{"formula": "cubic HfO2", "sg": "Fm-3m", "xc": "LDA", "hole conductivity effective mass (directional harmonic mean) [mₑ]": 0.706}
{"formula": "cubic perovskite strontium zirconium trioxide", "case": "7.5 GPa", "xc": "LDA", "remark": "doubtful", "hole conductivity effective mass (directional harmonic mean) [mₑ]": 1.162}
{"formula": "Zn₆S₃SeTe₂", "sg": "P3m1", "case": "+1.6% (0001) biaxial strain", "xc": "PBE", "hole conductivity effective mass (directional harmonic mean) [mₑ]": 0.323}
{"formula": "corundum-type diindium trioxide", "case": "+1.2% (0001) biaxial strain", "xc": "LAK", "hole conductivity effective mass (directional harmonic mean) [mₑ]": 2.921, "E_strained − E_unstrained [meV per atom]": 3.163, "⟨σ∥⟩ (tension positive) [GPa]": 3.674}
{"formula": "SrLi₄Se₂I₂", "sg": "P4/mmm", "xc": "mBJ", "hole conductivity effective mass (directional harmonic mean) [mₑ]": 0.940}
{"formula": "BiLiCa", "sg": "P4/nmm", "xc": "PBEsol", "hole conductivity effective mass (directional harmonic mean) [mₑ]": 0.163, "G_VRH [GPa]": 24.91, "VRH Young's modulus [GPa]": 60.24, "elastic constant C11 [GPa]": 77.65, "elastic constant C12 [GPa]": 12.71}
{"formula": "Ag2TaNbO6", "sg": "R-3", "case": "-1% uniaxial strain along [0001]", "xc": "optB88-vdW", "hole conductivity effective mass (directional harmonic mean) [mₑ]": 1.979}
{"formula": "Ta₂AlLaS₈", "sg": "Cm", "xc": "PBE", "remark": "doubtful", "hole conductivity effective mass (directional harmonic mean) [mₑ]": 2.433}